| compound | method | remark | result |
|---|---|---|---|
| Si₂₂.₃B₉.₅Mg₄.₇O₆₃.₅ glass | r²SCAN with HSE06's shift | a learned potential made the glass | theoretical Tauc gap energy E_T 7.07 eV; optical constant n at 633 nm 1.481 |
| Zr₂₃.₃La₅.₈Si₅.₁O₆₅.₇ glass | r²SCAN with HSE06's shift | a learned potential made the glass | theoretical Tauc gap energy E_T 5.28 eV; optical constant n at 633 nm 2.083 |
| Ta₁₇.₄Al₁₀.₃Si₂.₉Hf₁.₆O₆₇.₈ glass | r²SCAN with HSE06's shift | a learned potential made the glass | theoretical Tauc gap energy E_T 4.91 eV; optical constant n at 633 nm 1.921 |
| germanium-arsenic-tellurium glass (31 at.% Ge, 15 at.% As and 54 at.% Te) | r²SCAN with HSE06's shift | a learned potential made the glass; this method failed a lab check: Tauc gap, between like materials | theoretical Tauc gap energy E_T 0.538 eV |
| germanium-tellurium-selenium glass (34 at.% Ge, 53 at.% Te and 13 at.% Se) | r²SCAN with HSE06's shift | a learned potential made the glass; this method failed a lab check: Tauc gap, between like materials | theoretical Tauc gap energy E_T 0.584 eV |
| Zr₂₂.₂Ti₇.₂La₄.₈O₆₅.₉ glass | r²SCAN with HSE06's shift | a learned potential made the glass | theoretical Tauc gap energy E_T 4.55 eV; optical constant n at 633 nm 2.210 |
| amorphous Ca40Si40Al20 oxynitride with 28% N | r²SCAN with HSE06's shift | a learned potential made the glass | theoretical Tauc gap energy E_T 5.05 eV; optical constant n at 633 nm 1.774 |
| Si₂₇.₃Sr₁₁.₇O₅₀N₁₁ glass | r²SCAN with HSE06's shift | a learned potential made the glass | theoretical Tauc gap energy E_T 5.53 eV; optical constant n at 633 nm 1.669 |
| Hf₂₅.₃Zr₆.₄Al₂O₆₆.₃ glass | r²SCAN with HSE06's shift | a learned potential made the glass | theoretical Tauc gap energy E_T 5.33 eV; optical constant n at 633 nm 2.104 |
| amorphous Zr64Lu18Y11Al7 oxynitride with 32% N | r²SCAN with HSE06's shift | a learned potential made the glass | theoretical Tauc gap energy E_T 3.34 eV; optical constant n at 633 nm 2.350 |
| amorphous Al40Sn30In20Ga10 oxide | r²SCAN with HSE06's shift | a learned potential made the glass | theoretical Tauc gap energy E_T 3.00 eV; optical constant n at 633 nm 1.920 |
| Ta₁₆.₆Ba₆.₁Ti₅.₄Nb₃.₈O₆₈.₁ glass | r²SCAN with HSE06's shift | a learned potential made the glass | theoretical Tauc gap energy E_T 4.38 eV; optical constant n at 633 nm 2.083 |
| Al₁₈.₆Si₁₁.₈Y₅.₇Ca₁.₉O₆₂ glass | r²SCAN with HSE06's shift | a learned potential made the glass | theoretical Tauc gap energy E_T 6.19 eV; optical constant n at 633 nm 1.660 |
| amorphous Al54B34Si12 oxide | r²SCAN with HSE06's shift | a learned potential made the glass | theoretical Tauc gap energy E_T 6.51 eV; optical constant n at 633 nm 1.584 |
| Si₂₀.₇Ca₁₃.₂Y₇.₄O₄₄.₆N₁₄.₁ glass | r²SCAN with HSE06's shift | a learned potential made the glass | theoretical Tauc gap energy E_T 4.93 eV; optical constant n at 633 nm 1.812 |
| Hf₂₂.₇Zr₇Ti₃.₇O₆₆.₇ glass | r²SCAN with HSE06's shift | a learned potential made the glass | theoretical Tauc gap energy E_T 4.42 eV; optical constant n at 633 nm 2.139 |
| indium-antimony-tellurium-selenium glass (6 at.% In, 60 at.% Sb, 29 at.% Te and 5 at.% Se) | r²SCAN with HSE06's shift | a learned potential made the glass; this method failed a lab check: Tauc gap, between like materials | theoretical Tauc gap energy E_T 0.249 eV |
| Hf₂₃.₈Si₁₄.₆O₃₀.₈N₃₀.₈ glass | r²SCAN with HSE06's shift | a learned potential made the glass | theoretical Tauc gap energy E_T 3.72 eV; optical constant n at 633 nm 2.196 |
| amorphous Hf68Y32 oxynitride with 10% N | r²SCAN with HSE06's shift | a learned potential made the glass | theoretical Tauc gap energy E_T 4.26 eV; optical constant n at 633 nm 2.132 |
| Al₂₉.₅Zr₅.₈Si₃.₅O₅₇.₅N₃.₇ glass | r²SCAN with HSE06's shift | a learned potential made the glass | theoretical Tauc gap energy E_T 5.08 eV; optical constant n at 633 nm 1.787 |
| Hf₂₀.₄Y₁₀.₇Ta₃.₅O₆₅.₅ glass | r²SCAN with HSE06's shift | a learned potential made the glass | theoretical Tauc gap energy E_T 5.15 eV; optical constant n at 633 nm 2.075 |
| Zr₁₇.₂Ta₈.₆Hf₆.₁O₆₈.₁ glass | r²SCAN with HSE06's shift | a learned potential made the glass | theoretical Tauc gap energy E_T 4.85 eV; optical constant n at 633 nm 2.176 |
| non-crystalline Hf0.95Ge0.05Ox | r²SCAN with HSE06's shift | a learned potential made the glass | theoretical Tauc gap energy E_T 5.44 eV; optical constant n at 633 nm 2.083 |
| Al₁₈.₂Si₁₂.₇Zr₅.₅O₆₃.₆ glass | r²SCAN with HSE06's shift | a learned potential made the glass | theoretical Tauc gap energy E_T 5.80 eV; optical constant n at 633 nm 1.681 |
| arsenic-selenium-sulfur glass (6 at.% As, 67 at.% Se and 27 at.% S) | r²SCAN with HSE06's shift | a learned potential made the glass; this method failed a lab check: Tauc gap, between like materials | theoretical Tauc gap energy E_T 1.56 eV |
| Si₂₅.₈Ca₁₃.₇Y₃.₄O₃₀.₂N₂₆.₈ glass | r²SCAN with HSE06's shift | a learned potential made the glass | theoretical Tauc gap energy E_T 4.77 eV; optical constant n at 633 nm 1.857 |
| Hf₂₄.₃Y₁₀.₉O₆₄.₉ glass | r²SCAN with HSE06's shift | a learned potential made the glass | theoretical Tauc gap energy E_T 5.52 eV; optical constant n at 633 nm 2.068 |
| Ti₁₉.₉Hf₈.₅Nb₄.₂O₆₇.₄ glass | r²SCAN with HSE06's shift | a learned potential made the glass | theoretical Tauc gap energy E_T 4.14 eV; optical constant n at 633 nm 2.286 |
| non-crystalline aluminum hafnium silicon oxynitride (Hf/(Al+Hf+Si) = 0.27, Si/(Al+Hf+Si) = 0.15, N/(N+O) = 0.5) | r²SCAN with HSE06's shift | a learned potential made the glass | theoretical Tauc gap energy E_T 4.08 eV; optical constant n at 633 nm 2.049 |
| amorphous Ge32As20Se28Te20 | r²SCAN with HSE06's shift | a learned potential made the glass; this method failed a lab check: Tauc gap, between like materials | theoretical Tauc gap energy E_T 0.843 eV |
| Y₃₄.₄La₅.₆O₆₀ glass | r²SCAN with HSE06's shift | a learned potential made the glass | theoretical Tauc gap energy E_T 5.18 eV; optical constant n at 633 nm 2.003 |
| Hf₃₂.₁Al₃.₉Mg₃.₁O₃₆.₅N₂₄.₄ glass | r²SCAN with HSE06's shift | a learned potential made the glass | theoretical Tauc gap energy E_T 3.41 eV; optical constant n at 633 nm 2.327 |